Calculated properties

Calculations on BaLiAs (space group P-6m2) with rev-vdW-DF2 yield a lowest q = 0 optical phonon frequency ν_opt (minus sign if imaginary) of 82.26 cm⁻¹. With HSE, we obtain for VMoSi3Ge (space group Cm) (+4.5% biaxial strain in the (100) plane) a lowest q = 0 optical phonon frequency ν_opt (minus sign if imaginary) of 155.8 cm⁻¹. Calculations on Pb2O3 (space group P2_1/c) (uniaxial strain ε = +3% along [100]) with r²SCAN yield a lowest q = 0 optical phonon frequency ν_opt (minus sign if imaginary) of 38.19 cm⁻¹, an average ε∞ of 6.513 and a long-wavelength index of refraction (isotropic average) of 2.552. Calculations on InZnAu4La (space group I-4m2) with HSE yield a lowest q = 0 optical phonon frequency ν_opt (minus sign if imaginary) of 24.80 cm⁻¹. With HSE, we obtain for B2 RuTi (uniaxial strain ε = -4.5% along [111]) a lowest q = 0 optical phonon frequency ν_opt (minus sign if imaginary) of 228.7 cm⁻¹. Calculations on SnInSrH (space group P3m1) with GGA-PBEsol yield a lowest q = 0 optical phonon frequency ν_opt (minus sign if imaginary) of 95.63 cm⁻¹. With GGA-PBEsol, we obtain for CsKBrI (space group R3m) (+2% uniaxial strain along [0001]) a lowest q = 0 optical phonon frequency ν_opt (minus sign if imaginary) of 51.92 cm⁻¹, an average ε∞ of 2.809, a long-wavelength index of refraction (isotropic average) of 1.676 and a birefringence (ne − no) of 0.010. Calculations on ScLuLa6O2 (space group Fm-3m) (ε_biax = -0.5% in the (001) plane) with r²SCAN yield a lowest q = 0 optical phonon frequency ν_opt (minus sign if imaginary) of 42.27 cm⁻¹. With PET-OMat-S (machine-learned potential), we obtain for ZnAg3La2 (space group Cm) a lowest q = 0 optical phonon frequency ν_opt (minus sign if imaginary) of 37.86 cm⁻¹. With GGA-PBEsol, we obtain for FeBaO3 (space group Pm-3m) (biaxially strained by -2.25% in the (001) plane, cell otherwise fixed) a lowest q = 0 optical phonon frequency ν_opt (minus sign if imaginary) of 185.8 cm⁻¹. With rVV10, we obtain for Mg2H2O3 (space group P-3m1) (uniaxial strain ε = -2% along [11-20]) a lowest q = 0 optical phonon frequency ν_opt (minus sign if imaginary) of 139.5 cm⁻¹. With r²SCAN, we obtain for GaScY2N4 (space group Pmmm) a lowest q = 0 optical phonon frequency ν_opt (minus sign if imaginary) of -233.3 cm⁻¹. Calculations on C5Si3 (space group Pm) with r²SCAN yield a lowest q = 0 optical phonon frequency ν_opt (minus sign if imaginary) of 281.1 cm⁻¹. With GGA-PBEsol, we obtain for ZnPtHfMg (space group F-43m) (biaxially strained by +1.5% in the (001) plane, cell otherwise fixed) a lowest q = 0 optical phonon frequency ν_opt (minus sign if imaginary) of 87.49 cm⁻¹. Calculations on WC-type NbN (space group P-6m2) (uniaxial ε_[11-20] = -3%, ε⊥ = 0) with AM05 yield a lowest q = 0 optical phonon frequency ν_opt (minus sign if imaginary) of 551.5 cm⁻¹. With MACE-MPA-0 (machine-learned potential), we obtain for BeCd2Zn5Se8 (space group R3m) a lowest q = 0 optical phonon frequency ν_opt (minus sign if imaginary) of 20.26 cm⁻¹. Calculations on Ga2In2PAs3 (space group P3m1) (under an applied pressure of 4 GPa) with HSE yield a lowest q = 0 optical phonon frequency ν_opt (minus sign if imaginary) of 38.87 cm⁻¹. With HSE, we obtain for Si2GeSn (space group R-3m) a lowest q = 0 optical phonon frequency ν_opt (minus sign if imaginary) of 55.99 cm⁻¹. Calculations on IrN2 (space group P21/c) (-1.5% uniaxial strain along [100]) with PET-OMat-S (machine-learned potential) yield a lowest q = 0 optical phonon frequency ν_opt (minus sign if imaginary) of 175.3 cm⁻¹. Calculations on B4PAs2Sb (space group R3m) (biaxially strained by +1% in the (11-20) plane, cell otherwise fixed) with SevenNet-l3i5 (machine-learned potential) yield a lowest q = 0 optical phonon frequency ν_opt (minus sign if imaginary) of 79.21 cm⁻¹. With r²SCAN, we obtain for TlSnCsCl6 (space group P312) a lowest q = 0 optical phonon frequency ν_opt (minus sign if imaginary) of -34.51 cm⁻¹, an average ε∞ of 2.967 and a long-wavelength index of refraction (isotropic average) of 1.722. Calculations on BiGeSbSe4 (space group R3m) with rVV10 yield a lowest q = 0 optical phonon frequency ν_opt (minus sign if imaginary) of 36.69 cm⁻¹. With r²SCAN, we obtain for Lu2MgO4 (space group Fd-3m) a lowest q = 0 optical phonon frequency ν_opt (minus sign if imaginary) of 54.30 cm⁻¹. Calculations on NiZn3Ru4P4 (space group P-43m) with HSE yield a lowest q = 0 optical phonon frequency ν_opt (minus sign if imaginary) of 72.58 cm⁻¹. With PET-OMAD-S (machine-learned potential), we obtain for Zn2RuCa (space group P4/mmm) a lowest q = 0 optical phonon frequency ν_opt (minus sign if imaginary) of 145.6 cm⁻¹. With rVV10, we obtain for Bi3SbSe2Te4 (space group R3m) (-0.75% uniaxial strain along [1-100]) a lowest q = 0 optical phonon frequency ν_opt (minus sign if imaginary) of 18.49 cm⁻¹. With r²SCAN, we obtain for Sr2SnO4 (space group Cmce) (-1% biaxial strain in the (100) plane) a lowest q = 0 optical phonon frequency ν_opt (minus sign if imaginary) of 29.78 cm⁻¹. Calculations on La2YCd (space group P4/mmm) with PET-OMAD-S (machine-learned potential) yield a lowest q = 0 optical phonon frequency ν_opt (minus sign if imaginary) of -58.74 cm⁻¹. Calculations on Ac2O3 (space group P-3m1) (under an applied pressure of 4 GPa) with r²SCAN yield a lowest q = 0 optical phonon frequency ν_opt (minus sign if imaginary) of 84.13 cm⁻¹. Calculations on Zn3HgSTe3 (space group P3m1) (ε_biax = +0.8% in the (10-10) plane) with Stillinger-Weber (force field) yield a lowest q = 0 optical phonon frequency ν_opt (minus sign if imaginary) of 35.99 cm⁻¹. With GGA-PBEsol, we obtain for Pd4HfLu3 (space group Cm) (uniaxial strain ε = -0.8% along [001]) a lowest q = 0 optical phonon frequency ν_opt (minus sign if imaginary) of 24.85 cm⁻¹. With PET-OMat-S (machine-learned potential), we obtain for Sn2Co3Ge2 (space group Immm) a lowest q = 0 optical phonon frequency ν_opt (minus sign if imaginary) of -60.08 cm⁻¹.